{"formula": "orthorhombic Sn2PbSi", "sg": "Pmm2", "case": "at the lattice parameters of Sn2GeSi", "xc": "GGA-PBE", "remark": "doubtful", "N(E) within ~0.2 eV of EF [states/eV per atom]": 0.058}
{"formula": "TiNb2TaC4", "sg": "P2/m", "xc": "r²SCAN", "N(E) within ~0.2 eV of EF [states/eV per atom]": 0.335}
{"formula": "LuNi2 Laves phase", "sg": "Fd-3m", "case": "-0.8% uniaxial strain along [001]", "xc": "GGA-PBE", "N(E) within ~0.2 eV of EF [states/eV per atom]": 0.678, "E(ε) − E(0) [meV atom⁻¹]": 0.398, "longitudinal stress in uniaxial tension (+) or compression (−) [GPa]": -0.897}
{"formula": "trigonal CrTiHfN3", "sg": "P3m1", "xc": "LAK", "N(E) within ~0.2 eV of EF [states/eV per atom]": 0.323, "spin polarization ratio near the Fermi energy [%]": -8.58, "highest spin moment of any atom [μ_B]": 2.503}
{"formula": "rhombohedral TiMoCN", "sg": "R3m", "xc": "GGA-PBE", "N(E) within ~0.2 eV of EF [states/eV per atom]": 0.393, "mean carrier speed at the Fermi energy [10⁵ m/s]": 5.170}
{"formula": "trigonal VWS3Se", "sg": "P3m1", "case": "at the lattice parameters of TaWS3Se", "xc": "PBE+D3(BJ)", "N(E) within ~0.2 eV of EF [states/eV per atom]": 0.329, "spin polarization ratio near the Fermi energy [%]": -54.51, "highest spin moment of any atom [μ_B]": 0.755}
{"formula": "trigonal VPtSSe3", "sg": "P3m1", "xc": "TPSS", "N(E) within ~0.2 eV of EF [states/eV per atom]": 0.481, "spin polarization ratio near the Fermi energy [%]": 75.20, "highest spin moment of any atom [μ_B]": 1.424}
{"formula": "rock-salt NbN", "xc": "GGA-PBEsol", "remark": "doubtful", "N(E) within ~0.2 eV of EF [states/eV per atom]": 0.449}
{"formula": "monoclinic HfZrCoP", "sg": "Pm", "xc": "GGA-PBEsol", "N(E) within ~0.2 eV of EF [states/eV per atom]": 0.777}
{"formula": "hexagonal Sc2Ni2N3Cl3", "sg": "P-6m2", "xc": "GGA-PBE", "remark": "doubtful", "N(E) within ~0.2 eV of EF [states/eV per atom]": 0.325, "spin polarization ratio near the Fermi energy [%]": 0.56}
{"formula": "tetragonal SrAgNiAs2", "sg": "I-4m2", "case": "-1% (001) biaxial strain", "xc": "GGA-PBE", "N(E) within ~0.2 eV of EF [states/eV per atom]": 0.383}
{"formula": "rhombohedral PtCu2Al", "sg": "R-3m", "xc": "GGA-PBEsol", "N(E) within ~0.2 eV of EF [states/eV per atom]": 0.389, "mean carrier speed at the Fermi energy [10⁵ m/s]": 6.347, "direction-averaged Drude plasma frequency [eV]": 6.572, "bare in-plane plasma frequency ωp,ab [eV]": 7.433, "Drude plasma energy ħω_p along the c axis [eV]": 4.366, "direction-averaged resistivity scaling figure of merit (ρ0λ) [10⁻¹⁶ Ω m²]": 8.821}
{"formula": "hexagonal GaTe", "xc": "DFT-LDA", "N(E) within ~0.2 eV of EF [states/eV per atom]": 0.018, "isotropic shear modulus μ (Hill approximation) [GPa]": 17.24, "Young's modulus E in the Hill approximation [GPa]": 42.90, "elastic constant C11 [GPa]": 80.63, "elastic constant C12 [GPa]": 21.93, "elastic constant C13 [GPa]": 10.34}
{"formula": "orthorhombic ScB3N4", "sg": "Pmm2", "case": "at the lattice parameters of AlB3N4", "xc": "r²SCAN+rVV10", "N(E) within ~0.2 eV of EF [states/eV per atom]": 0.174}
{"formula": "hexagonal Ti6BSi2", "sg": "P-62m", "case": "+0.8% (0001) biaxial strain", "xc": "WC", "N(E) within ~0.2 eV of EF [states/eV per atom]": 0.648}
{"formula": "orthorhombic Mn2HgTe3", "sg": "Imm2", "xc": "GGA-PBE", "remark": "not the ground state; doubtful", "N(E) within ~0.2 eV of EF [states/eV per atom]": 0.172, "spin polarization ratio near the Fermi energy [%]": -20.25}
{"formula": "CdGePAs", "sg": "R3m", "xc": "DFT-LDA", "N(E) within ~0.2 eV of EF [states/eV per atom]": 0.353}
{"formula": "tetragonal TaMoN2", "sg": "P4/mmm", "xc": "GGA-PBE", "N(E) within ~0.2 eV of EF [states/eV per atom]": 0.562}
{"formula": "tetragonal MoVN2", "sg": "P4/mmm", "case": "at 2.5 GPa", "xc": "GGA-PBEsol", "N(E) within ~0.2 eV of EF [states/eV per atom]": 0.743}
{"formula": "orthorhombic HfWSi4", "sg": "Amm2", "xc": "r²SCAN+rVV10", "N(E) within ~0.2 eV of EF [states/eV per atom]": 0.508}
{"formula": "orthorhombic PbSiGe2", "sg": "Pmm2", "case": "under +6.75% shear between [100] and [001]", "xc": "GGA-PBE", "N(E) within ~0.2 eV of EF [states/eV per atom]": 0.097}
{"formula": "cubic Ni2MnGa", "sg": "Fm-3m", "xc": "GGA-PBE", "N(E) within ~0.2 eV of EF [states/eV per atom]": 0.689, "mean carrier speed at the Fermi energy [10⁵ m/s]": 4.286, "spin polarization ratio near the Fermi energy [%]": -32.92, "highest spin moment of any atom [μ_B]": 3.400, "measured": "ordered moment 3.84 μB (L2_1 austenite, for Mn, neutron diffraction)"}
{"formula": "rhombohedral Hf2Ti2C3N", "sg": "R3m", "xc": "GGA-PBEsol", "N(E) within ~0.2 eV of EF [states/eV per atom]": 0.175}
{"formula": "cubic Zn3As2", "sg": "Pn-3m", "xc": "RPBE", "remark": "doubtful", "N(E) within ~0.2 eV of EF [states/eV per atom]": 0.135}
{"formula": "monoclinic TaNbW2C4", "sg": "P2/m", "case": "-0.5% (100) biaxial strain", "xc": "GGA-PBE", "N(E) within ~0.2 eV of EF [states/eV per atom]": 0.405, "E(ε) − E(0) [meV atom⁻¹]": 0.982, "mean biaxial stress (tension positive) [GPa]": -2.854}
{"formula": "monoclinic TiHf2NbC4", "sg": "C2/m", "case": "+0.8% (100) biaxial strain", "xc": "GGA-PBEsol", "N(E) within ~0.2 eV of EF [states/eV per atom]": 0.239, "E(ε) − E(0) [meV atom⁻¹]": 2.585, "mean biaxial stress (tension positive) [GPa]": 4.506}
{"formula": "tetragonal BaTi2HfO6", "sg": "I-42m", "xc": "GGA-PBEsol", "N(E) within ~0.2 eV of EF [states/eV per atom]": 0.453, "spin polarization ratio near the Fermi energy [%]": 70.99, "highest spin moment of any atom [μ_B]": 0.539}
{"formula": "PbSi4CGe4", "sg": "R3m", "xc": "GGA-PBEsol", "N(E) within ~0.2 eV of EF [states/eV per atom]": 0.213}
{"formula": "rhombohedral IrCo", "sg": "R-3m", "xc": "vdW-DF-cx", "remark": "not the ground state", "N(E) within ~0.2 eV of EF [states/eV per atom]": 1.385, "mean carrier speed at the Fermi energy [10⁵ m/s]": 4.024, "spin polarization ratio near the Fermi energy [%]": -4.10, "highest spin moment of any atom [μ_B]": 1.201}
{"formula": "LaRu2Ge2", "sg": "I4/mmm", "xc": "GGA-PBE", "N(E) within ~0.2 eV of EF [states/eV per atom]": 0.476}
{"formula": "monoclinic HfZr3N4", "sg": "C2/m", "xc": "LAK", "N(E) within ~0.2 eV of EF [states/eV per atom]": 0.310}
{"formula": "rhombohedral Sn2Pb2CGe3", "sg": "R3m", "xc": "r²SCAN", "N(E) within ~0.2 eV of EF [states/eV per atom]": 0.146}